First-principles data

| Compound | Symmetry | Theory | Result |
|---|---|---|---|
| Ce3TiSb5 | P63/mcm, no. 193 | r2SCAN+rVV10 | imaginary part of the interband dielectric function at 3 eV 13; imaginary part of the interband dielectric function at 5 eV 11 |
| HfMoAs | P-62m, no. 189 | r²SCAN | mean atomic volume 17 A^3/atom |
| Ni6Si2P | P-62m, no. 189 | r²SCAN | stiffness matrix element C11 328 GPa; stiffness matrix element C12 156 GPa; stiffness matrix element C13 198 GPa; stiffness matrix element C33 209 GPa; stiffness matrix element C44 116 GPa |
| LaRhF7 | P21/c, no. 14 | r²SCAN | bulk modulus B 39 GPa |
| ScPtCu4 | F-43m, no. 216 | r²SCAN | average Bader charge of Sc 1.66 e; average Bader charge of Pt -1.07 e; average Bader charge of Cu -0.15 e |
| LaGaSi | P3m1, no. 156 | r²SCAN | per-atom electron population of the occupied Ga(4p) states 2.1; Ga 4p-band center vs. EF (occupied states) -3.54 eV; per-atom electron population of the occupied Si(3p) states 2.8; Si 3p-band center vs. EF (occupied states) -3.43 eV |
| ScMnIn5 | P4/mmm | r²SCAN | Fermi-level density of states 0.41 per eV per atom |
| BiMnAlO5 | Pbam, no. 55 | r2SCAN+U | stiffness matrix element C11 253 GPa; stiffness matrix element C12 121 GPa; stiffness matrix element C13 126 GPa; stiffness matrix element C22 366 GPa; stiffness matrix element C23 122 GPa; stiffness matrix element C33 335 GPa |